Calculated properties

Within harmonic transition-state theory on r²SCAN+rVV10//rev-vdW-DF2, the reaction RuO(dmbd)* → RuO* + dmbd* on Ru(0001) (dmbd: 2,3-dimethylbutadiene) (remark: the same calculation in rev-vdW-DF2 missed its lab check on barriers; the barrier may be too low, as DFT didn't follow the whole path; DFT didn't follow the whole path; an earlier saddle may be higher) is found to have a log10(kf/s⁻¹) at 200 °C of 4.4, a log10(kf/s⁻¹) at 300 °C of 5.6, a log10(kf/s⁻¹) at 400 °C of 6.5 and a log10 of the reverse rate constant in s⁻¹ at 300 °C, per site at unit coverages of 3.6.

the reaction PhEt* + O* → cyclo[C(CHCH3)CHCHCHCHCH]* + OH* on Mo(111) (PhEt: ethylbenzene) was studied in harmonic transition-state theory on optB88-vdW//rev-vdW-DF2 (remark: the same calculation in rev-vdW-DF2 missed its lab check on barriers), where its base-10 logarithm of the per-site forward rate constant in s⁻¹ at 200 °C and unit coverages equals 6.3, its base-10 logarithm of the per-site forward rate constant in s⁻¹ at 300 °C and unit coverages equals 7.5, its base-10 logarithm of the per-site forward rate constant in s⁻¹ at 400 °C and unit coverages equals 8.3 and its log10 of the reverse rate constant in s⁻¹ at 300 °C, per site at unit coverages equals 8.4.